Ga2BN3 (Imm2), (100) surface, 7.4 Å film
functional: DFT (r2SCAN)
mean distance to the closest neighbouring atom: 1.659 Å
z_max − z_min of the slab's atomic positions: 5.955 Å
shortest interatomic distance d_min: 1.453 Å

HfZrCN (I-4m2), (100) surface, 11.5 Å film
functional: DFT-LDA
electron work function: 2.96 eV

Rh4Ni3Ge (I4/mmm)
functional: DFT (PBEsol)
total magnetic moment per atom: 0.16 μB per atom

(110) monoclinic Sn5Te6 surface (C2/m, No. 12), 6.2 Å thin film
functional: WC
calculated band gap: 0.00 eV

orthorhombic ordered In0.6Ga0.2Al0.2Sb (Imm2, No. 44)
functional: DFT (r2SCAN)
ΔE_f: -0.23 eV per atom

(100) orthorhombic ordered InP0.2As0.4Sb0.4 surface (Imm2, No. 44), 4.4 Å thin film
functional: DFT (r2SCAN)
calculated E_g^dir: 1.759 eV

orthorhombic ScTiN (Pnma, No. 62)
functional: MS-PBEl
remark: doubtful: it includes the strain energy of another functional's geometry
ΔE_f: -1.17 eV per atom

Ti3W (Cmcm), (001) surface, 6.6 Å film
functional: DFT (PBEsol)
electron work function: 4.56 eV

rhombohedral Na2CaPbCl6 (R3, No. 146), Se_Cl (site 2 of 2), 1 out of 18
functional: DFT (PBEsol)
total spin magnetic moment of the cell: 1 μB
largest single-site spin moment (m_max): 0.671 μB

ScZrP2 (P4/mmm)
functional: LDA+SOC
remark: doubtful: it includes the strain energy of another functional's geometry
ΔE_f: -1.54 eV per atom

Zr3Co2PdAl3 (P31m)
functional: v2-sregTM
density of states within about 0.4 eV of the Fermi energy: 0.583 states/eV per atom

monoclinic Hf3TaSe8 (P2/m, No. 10), atomically thin sheet, 1L
functional: r2SCAN+D3(BJ)
ΔE_f: -1.28 eV per atom

(010) orthorhombic FrLi2As surface (Pmmn, No. 59), 7.0 Å thin film
functional: TM
calculated E_g^dir: 0.899 eV

hexagonal MoAl5 (P6_322, No. 182)
functional: optB86b-vdW
density of states within about 0.4 eV of the Fermi energy: 0.201 states/eV per atom

cubic LiSr4Fe3O12 (Im-3m, No. 229), Va_O^0 (next to 1 Fe), vs. pure elements, 40 atoms/cell
functional: hybrid DFT (HSE06)
remark: doubtful: it includes the strain energy of another functional's geometry
defect formation enthalpy ΔH_f: -1.81 eV

monoclinic Pb3CdS2Te2 (Pm, No. 6)
functional: DFT (PBEsol)
ΔE_f: -0.41 eV per atom

CaPtAl4 (Cmcm)
functional: hybrid DFT (HSE06)
remark: doubtful: it includes the strain energy of another functional's geometry
ΔE_f: -0.69 eV per atom

Cd6S5Se (R3), In substituting for Cd (site 1 of 4), 1 in 12
functional: DFT (r2SCAN)
remark: doubtful
ΔE_sub: 1.13 eV

(110) tetragonal Ti2Nb2CN3 surface (P4/mmm, No. 123), 6.5 Å thin film
functional: PBEsol+DMFT
maximum long-time d-shell magnetic moment in the paramagnetic phase: 0.153 μB
instantaneous d-shell moment (maximum over sites): 1.609 μB
quasi-particle mass in units of the bare band mass: 1.131

(100) tetragonal SrCuMnGe2 surface (I-4m2, No. 119), 8.4 Å thin film
functional: DFT (PBEsol)
density of states within about 0.2 eV of the Fermi energy: 0.613 states/eV per atom
electron spin polarization in an energy window around E_F: 1.68 %
largest single-site spin moment (m_max): 3.414 μB

(110) tetragonal Pt2Ni3 surface (I4/mmm, No. 139), 5.7 Å thin film
functional: DFT (PBEsol)
γ_surf: 2.39 J/m2

(010) orthorhombic Na5InO4 surface (Pmmn, No. 59), 15.2 Å thin film
functional: DFT-LDA
remark: doubtful: it includes the strain energy of another functional's geometry
γ_surf: 0.81 J/m2

(110) monoclinic Pd5Zn6 surface (C2/m, No. 12), 10.5 Å thin film
functional: DFT (r2SCAN)
mean distance to the closest neighbouring atom: 2.544 Å
z_max − z_min of the slab's atomic positions: 9.653 Å
shortest interatomic distance d_min: 2.478 Å

trigonal Ga2Al2NP3 (P3m1, No. 156)
functional: DFT (PBEsol)
G_VRH: 48.84 GPa
Hill-averaged Young's modulus: 125.7 GPa
elastic tensor component C11: 160.6 GPa
elastic tensor component C12: 68.78 GPa
elastic tensor component C13: 53.95 GPa
elastic tensor component C33: 210.5 GPa